Simulation summary

GGA-PBEsol run on hydrogen impurity at the CSL Σ5 (210)[001] symmetric tilt boundary in fcc rhodium, solute coverage of one atom per 0.81 nm² (remark: the same calculation in r2SCAN missed its lab check) finished: segregation energy from an interstitial site in bulk Rh (negative if bound) (most stable site) = -0.47 eV